r²SCAN+rVV10 run on otherwise H-covered Si(111), gain peak (mostly the Si-H stretch of SiH bonded to three Si) in the infrared difference spectrum (after less before, reacting groups only, field normal to the surface, 20 cm-1 line width) of the step SiH4(g) → SiH3* + H* (at two neighbouring top atoms (bare Si and bare Si)), 1.2 nm² cell (remark: not checked against measurements; the product may have lower forms) finished: ΔI_IR gained per cell (equal-height single line) = 11 km/mol
r²SCAN+rVV10 run on bare Mo(110), gain peak (mostly the umbrella of CH3 bonded to Mo and Si) in the infrared difference spectrum (after less before, reacting groups only, field normal to the surface, 20 cm-1 line width) of the step SiMe3(NMe2) → SiMe3* + NMe2*, 1.1 nm² cell (remark: not checked against measurements; the product may have lower forms) finished: ΔI_IR gained per cell (equal-height single line) = 1.7 km/mol
r²SCAN+rVV10 run on α-cristobalite SiO2(101) with a single-silanol density of 4.9 nm⁻², gain peak (mostly the umbrella of CH3 bonded to C) in the infrared difference spectrum (after less before, reacting groups only, field normal to the surface, 20 cm-1 line width) of the step O-SiMe3* + SiH2(NEt2)2 → O-SiH2(NEt2)* + SiMe3(NEt2) (earlier: SiMe3(NMe2) binds at O-H and loses NMe2 as HNMe2), 1.6 nm² cell (remark: not checked against measurements; the product may have lower forms) finished: ΔI_IR gained per cell (equal-height single line) = 21 km/mol
r²SCAN+rVV10 run on clean Ir(111), gain peak (mostly the antisymmetric C-H stretch of CH2 bonded to two C) in the infrared difference spectrum (after less before, reacting groups only, field normal to the surface, 20 cm-1 line width) of the step Ru(EtCp)2 → C14H17Ru* + H* (Ru(EtCp)2 dissociates at a C-H bond of an ethyl's CH3), 1.0 nm² cell (remark: not checked against measurements; the product may have lower forms) finished: ΔI_IR gained per cell (equal-height single line) = 4.4 km/mol